Simulation summary

At the DFT (LDA) level, HfSc2Ru3 (P4/mmm) shows a calculated bandgap of 0.0 eV.

According to r2SCAN+rVV10, Ca4I5Cl3 (Cm) has a harmonic mean of the directional hole effective masses of 0.935 m_0 and a mixing energy relative to CaI₂ and CaCl₂ in the R-3m structure of 16.55 meV per atom.

According to DFT-r2SCAN, ordered Sc₀.₅Al₀.₅N (P-4m2, tetragonal) (+2% biaxial strain in the (110) plane) has an average volume per atom of 13 Å^3/atom.

According to HISS, BaSr3Zn2 (P4mm) has an average volume per atom of 41 Å^3/atom.